First-principles data

optB88-vdW//rev-vdW-DF2 predicts that nitrogen loss from adsorbed HfHN (HfHN* → HfH* + N*) on the Hf/N-terminated HfN(100) slab (remark: this method puts whole depositions too far uphill; the program warned about an electronic state) has a ΔE_rxn (species adsorbed separately) of 2.80 eV.
HISS predicts that interstitial O in amorphous In-Ga-Zn oxide (In:Ga:Zn = 2:1:1) (at a site where it rests at charge 0 as a peroxide ion, with O bonded to In at 2.25 Å, In at 2.38 Å, In at 2.43 Å, and O bonded to In at 2.27 Å, Ga at 2.34 Å, In at 2.47 Å) (remark: a learned potential made the glass; not checked against measurements, and a related check on crystals missed; a single hole may be bound too weakly; one site in one model; includes a lasting rearrangement of the glass) has a correlation energy U including structural relaxation of -0.46 eV.
LAK + Boltzmann transport with a constant mean free path gives CaZn2Al2 (I4/mmm, No. 139) (r²SCAN geometry) (remark: the same calculation in r2SCAN missed its lab check) a weak-field ordinary Hall coefficient at 295 K with the magnetic field along the a axis of 1.15 ×10⁻¹⁰ m³/C, an ordinary weak-field Hall coefficient at 295 K with the field along the c axis (negative for electron-like carriers) of 2.50 ×10⁻¹⁰ m³/C and a directional mean of the ordinary Hall coefficient for ω_cτ ≪ 1 at 295 K (R_H < 0 for electrons) of 1.60 ×10⁻¹⁰ m³/C.
r²SCAN molecular dynamics predicts that one impact of a neutral 25 eV Ar atom on surface-fluorinated monoclinic HfO2(-111) (F areal density 18.3 nm⁻²) (incident along the normal, aimed at a point 0.1 Å from the highest Hf atom, on a line that passes 0.54 Å from F 1.8 Å above the top and 0.10 Å from Hf at the top, slab at 0 K) (remark: not checked against measurements; one trajectory, not a mean) has a number of the slab's bonds left broken (between the atoms that remain, after relaxing) of 7 and a number of new bonds in the slab (between the atoms that remain, after relaxing) of 5.